First-principles data

Task: estimate the r2SCAN+rVV10 result for an O atom (bonded to C, and to Ti of the surface) of intact adsorbed benzaldehyde on bare TiN(100) (coverage 0.86 per nm²).
Answer: O–C bond length 1.34 angstrom, distance from adsorbate O to the bonded surface Ti atom 1.95 angstrom and vertical position with respect to the top non-H surface atom prior to adsorption 2.0 angstrom

Q: What does r2SCAN+rVV10 give for an O atom (in C2H3O2; bonded to C, and to Ga of the surface; one of 2 alike) of reacted acetic acid (split into C2H3O2 (on Ga) and H (on O)) on clean β-Ga2O3(010) surface (adsorbate coverage of 0.73 per nm²) (remark: the surface is metastable, as it has a lower form; other products may be lower)?
A: The O–C bond length is 1.26 angstrom, the distance from adsorbate O to the bonded surface Ga atom is 1.92 angstrom and the vertical position with respect to the top non-H surface atom prior to adsorption is 1.6 angstrom.

Task: estimate the r2SCAN+rVV10 result for an O atom (bonded to C; 4.1 Å above the adsorbate-free surface's top heavy atom) of intact adsorbed W(CO)6 on bare Si(100) in the p(2×2) buckled-dimer reconstruction (adsorbate coverage of 0.85 per nm²) (remark: at best metastable, as a reacted form is lower).
Answer: O–C bond length 1.14 angstrom

Task: estimate the r2SCAN+rVV10 result for an O atom (bonded to C, and to Ru of the surface; one of 4 alike) of intact adsorbed Cr(CO)6 on clean RuAl(110) (adsorbate coverage of 1.00 per nm²) (remark: at best metastable, as a reacted form is lower).
Answer: O–C bond length 1.23 angstrom, distance from adsorbate O to the bonded surface Ru atom 2.18 angstrom and vertical position with respect to the top non-H surface atom prior to adsorption 2.2 angstrom

Q: What does r2SCAN+rVV10 give for an O atom (in C6H14O3V; bonded to C and V; one of 2 alike) of the adsorbed product of the step O-H* + VO(OiPr)3 → O-VO(OiPr)2* + iPrOH on hydroxylated α-cristobalite SiO2(101) (single silanols, 4.9 OH/nm²) (adsorbate coverage of 0.61 per nm²) (remark: the product may have lower forms)?
A: The O–C bond length is 1.44 angstrom, the O–V bond length is 1.74 angstrom and the vertical position with respect to the top non-H surface atom prior to adsorption is 2.2 angstrom.

Q: What does r2SCAN+rVV10 give for an O atom (in C2F3O2; bonded to C; accepting an H bond from O) of the adsorbed product of the step OH* + CF3COOH → O2CCF3* + H2O on (001)-oriented anatase TiO2 after surface hydroxylation (4.7 × 10¹⁴ terminal OH groups/cm²) (adsorbate coverage of 0.78 per nm²) (remark: the real surface's full reconstruction is left out; the product may have lower forms)?
A: The O–C bond length is 1.21 angstrom, the length of the hydrogen bond accepted from oxygen, measured between H and the acceptor is 1.62 angstrom and the vertical position with respect to the top non-H surface atom prior to adsorption is 1.5 angstrom.

Q: What does r2SCAN+rVV10 give for an O atom (in C6H15O3Si; bonded to C and Si, and to Ir of the surface) of reacted Si(OEt)4 (split into C6H15O3Si (on Ir and O) and C2H5O (on Ir)) on Ir(111), with a quarter layer of O in fcc hollows (2×2) (coverage 0.98 per nm²) (remark: other products may be lower)?
A: The O–C bond length is 1.45 angstrom, the O–Si bond length is 1.70 angstrom, the distance from adsorbate O to the bonded surface Ir atom is 2.20 angstrom and the vertical position with respect to the top non-H surface atom prior to adsorption is 1.0 angstrom.

Task: estimate the r2SCAN+rVV10 result for an O atom (bonded to C, and to Zr of the surface; accepting an H bond from O) of intact adsorbed hexafluoroacetylacetone (enol) on OH-terminated m-ZrO2(-111) (4.5 bridging OH nm⁻²) (adsorbate coverage of 0.75 per nm²) (remark: at best metastable, as a reacted form is lower; a bond of the surface opens).
Answer: O–C bond length 1.36 angstrom, distance from adsorbate O to the bonded surface Zr atom 2.15 angstrom, length of the hydrogen bond accepted from oxygen, measured between H and the acceptor 1.55 angstrom and vertical position with respect to the top non-H surface atom prior to adsorption 0.4 angstrom

Task: estimate the r2SCAN+rVV10 result for an O atom (in C2F3O2; bonded to C, and to Al of the surface) of reacted CF3COOH (split into C2F3O2 (on Al) and H (on O)) on clean α-Al2O3(0001) (adsorbate coverage of 0.73 per nm²) (remark: other products may be lower).
Answer: O–C bond length 1.28 angstrom, distance from adsorbate O to the bonded surface Al atom 1.84 angstrom and vertical position with respect to the top non-H surface atom prior to adsorption 2.2 angstrom

Q: What does r2SCAN+rVV10 give for an O atom (in CO; bonded to C, and to W of the surface) of the adsorbed product of the step Ru(dmbd)(CO)3 → Ru(dmbd)(CO)2* + CO* (dmbd = 2,3-dimethylbutadiene) on bare W(110) (coverage 0.88 per nm²) (remark: the product may have lower forms)?
A: The O–C bond length is 1.25 angstrom, the distance from adsorbate O to the bonded surface W atom is 2.27 angstrom and the vertical position with respect to the top non-H surface atom prior to adsorption is 2.2 angstrom.

Task: estimate the r2SCAN+rVV10 result for an O atom (in C2H3O2, which has no bond to the surface; bonded to C; accepting 2 H bonds from N; one of 2 alike) of reacted acetic acid (split into C2H3O2 (with no bond to the surface) and H (on N)) on AlN(0001), with NH2 on three in four of the top Al atoms and NH3 on the rest (coverage 1.00 per nm²) (remark: the slab has an unscreened polarization field; other products may be lower).
Answer: O–C bond length 1.25 angstrom, shortest H···acceptor distance among hydrogen bonds accepted from N 2.01 angstrom and vertical position with respect to the top non-H surface atom prior to adsorption 2.3 angstrom

Task: estimate the r2SCAN+rVV10 result for an O atom (bonded to C and Si) of intact adsorbed Si(OEt)4 on clean NiAl(110) (adsorbate coverage of 1.08 per nm²) (remark: partly dissociated, with a bond stretched by over 18%).
Answer: O–C bond length 1.43 angstrom, O–Si bond length 1.66 angstrom and vertical position with respect to the top non-H surface atom prior to adsorption 3.4 angstrom

Task: estimate the r2SCAN+rVV10 result for an O atom (in CO; bonded to C, and to Ti of the surface) of reacted CoCp(CO)2 (split into C5H5Co (on Si and Ti), CO (on Ti) and CO (on Si and Ti)) on bare C54-phase TiSi2(001) (adsorbate coverage of 0.64 per nm²) (remark: the thin slab distorts; the surface is metastable, as it has a lower form; other products may be lower).
Answer: O–C bond length 1.30 angstrom, distance from adsorbate O to the bonded surface Ti atom 2.01 angstrom and vertical position with respect to the top non-H surface atom prior to adsorption 1.9 angstrom

Q: What does r2SCAN+rVV10 give for an O atom (in C2F3O2; bonded to C) of reacted CF3COOH (split into C2F3O2 (on Mo) and H (on Mo)) on Mo(110)-(2×1) with 0.5 ML of O in threefold hollow sites (adsorbate coverage of 0.89 per nm²) (remark: other products may be lower)?
A: The O–C bond length is 1.19 angstrom and the vertical position with respect to the top non-H surface atom prior to adsorption is 2.0 angstrom.

Task: estimate the r2SCAN+rVV10 result for an O atom (bonded to C, and to 3 Co of the surface; accepting an H bond from O) of intact adsorbed acetylacetone (enol) on Co(0001) (clean surface) (adsorbate coverage of 1.19 per nm²).
Answer: O–C bond length 1.36 angstrom, shortest O(adsorbate)–Co(surface) bond length 2.06 angstrom, d_max(O–Co_surf) 2.23 angstrom, length of the hydrogen bond accepted from oxygen, measured between H and the acceptor 2.04 angstrom and vertical position with respect to the top non-H surface atom prior to adsorption 1.6 angstrom

Q: What does r2SCAN+rVV10 give for an O atom (in C2H7HfO3; bonded to C and Hf, and to Hf of the surface; one of 2 alike) of the adsorbed product of the step O-Hf(OMe)3* + H2O → O-Hf(OH)(OMe)2* + MeOH (earlier: Hf(OMe)4 monomer binds at O-H and loses OMe as MeOH) on surface-hydroxylated m-HfO2(-111) (2.3 OH_t and 2.3 OH_br per nm²) (adsorbate coverage of 0.76 per nm²) (remark: the product may have lower forms)?
A: The O–C bond length is 1.43 angstrom, the O–Hf bond length is 2.05 angstrom, the distance from adsorbate O to the bonded surface Hf atom is 2.24 angstrom and the vertical position with respect to the top non-H surface atom prior to adsorption is 0.4 angstrom.